DFT results

At the r2SCAN level, rhombohedral As1 Ca1 Ga1 Li1 S1 (R3̄m) shows a bulk modulus B of 57 GPa. At the r²SCAN+D4 level, monoclinic Ge1 Sb8 Te1 (Cm) shows a net magnetization of 0.00 μ_B/atom.